Calculated properties

Within DFT-PBE, Sc2TaReC4 (space group Immm) is found to have a net magnetic moment μ of 0.0 Bohr magnetons per atom.
LiV2O4 (space group P21212) was studied in r²SCAN+U, where its net magnetic moment μ equals 0.4 Bohr magnetons per atom.